Compound, Space group, experiment, Theory, Magnetic moment per atom [μB per atom]
Sb2S3, C2, -, r²SCAN, 0.00
SrGa2Se4, Cccm, -, r²SCAN, 0.00
BiCuSn3Se5, P3m1, -, r²SCAN, 0.00
rhombohedral Na2CoC2O6, "R-3, No. 148", -, r²SCAN+U, 0.00
tetragonal copper vanadium selenide (Cu3VSe4), "I-42m, No. 121", -, PBE, 0.00
NiPdF6, R-3, "saturation moment per atom = 0.177 μB (LiSbF6 type, 4.2 K, magnetization vs 1/H)", PBE, 0.25
orthorhombic U2OSe2, "P212121, No. 19", -, r²SCAN+rVV10, 0.00
orthorhombic CrMnNaO4, "Pnma, No. 62", -, r²SCAN+U, 0.00